Q: What does transition-state theory on ωB97M-V//r²SCAN+rVV10 with a CCSD(T) cluster correction give for the ligand transfer O* + BBr3 → O-BBr2* + Br*, which hands Br to a top Si atom (originally bonded to 4 O) on amorphous SiO<sub>2</sub> at a free-OH density of 1.4 nm⁻² (1.45 nm^2 surface supercell) (remark: not checked against measurements; one patch of a glass that a learned potential made; the site is in a strained three-membered ring; the surface is metastable, as it has a lower form)?
A: The log10 of the rate constant of crossing the barrier in s⁻¹ (from the adsorbed state, 150 °C) is 7.8, the log10 of the rate constant of crossing the barrier in s⁻¹ (from the adsorbed state, 250 °C) is 8.7 and the log10 of the rate constant of crossing the barrier in s⁻¹ (from the adsorbed state, 350 °C) is 9.3.

Task: estimate the HSE06 on r²SCAN geometries result for an In atom (bonded to 5 O; 3.17 Å from the defect) at an O vacancy (charge 0; the missing O was bonded to 1 In and 2 Ga; nearest metals Ga at 1.5 Å, In at 1.9 Å, Ga at 2.4 Å, In at 3.2 Å and Ga at 3.6 Å) in amorphous In-Ga mixed oxide with a molar In-to-Ga ratio of 1:2 (remark: such values missed their lab check, which had only other elements; a learned potential made the glass).
Answer: quadrupole coupling C_Q of ¹¹⁵In -285 MHz